DFT results

Compound; Space group; Method; Result
La2Pd4AgAs3; P-4m2; r2SCAN meta-GGA; resistivity times mean free path along worst axis 42.9 ×10⁻¹⁶ Ω m²
La3RhPd2In2Sn; Amm2; r2SCAN meta-GGA; resistivity times mean free path along worst axis 22.2 ×10⁻¹⁶ Ω m²
Cu2AuAl2; C2/m; r2SCAN meta-GGA; resistivity times mean free path along worst axis 17.6 ×10⁻¹⁶ Ω m²
orthorhombic SrCu3Ga2; Cmcm; r2SCAN meta-GGA; resistivity times mean free path along worst axis 20.2 ×10⁻¹⁶ Ω m²
hexagonal Sc10Al3Sb3; P-62m; r2SCAN meta-GGA; "resistivity times mean free path along worst axis 47.4 ×10⁻¹⁶ Ω m²; spin polarisation of current 0.0 %"
orthorhombic NbVNiRh; Pmmm; r2SCAN meta-GGA; resistivity times mean free path along worst axis 10.3 ×10⁻¹⁶ Ω m²
tetragonal Ba2CaPt4Sb3; P-4m2; r2SCAN+rVV10; resistivity times mean free path along worst axis 46.9 ×10⁻¹⁶ Ω m²
rhombohedral Eu2PBr; R-3m; r2SCAN+rVV10; "resistivity times mean free path along worst axis 173 ×10⁻¹⁶ Ω m²; spin polarisation of current 98 %"
La2Ag3Au2; C2/m; r2SCAN meta-GGA; resistivity times mean free path along worst axis 27.4 ×10⁻¹⁶ Ω m²
orthorhombic Ba3Ca4Au4; Immm; r2SCAN meta-GGA; resistivity times mean free path along worst axis 31.4 ×10⁻¹⁶ Ω m²
SrPt2Sn4; Pnma; r2SCAN meta-GGA; resistivity times mean free path along worst axis 29.9 ×10⁻¹⁶ Ω m²
Ag3O2(SeO4); Cmc21; r2SCAN meta-GGA; resistivity times mean free path along worst axis 315 ×10⁻¹⁶ Ω m²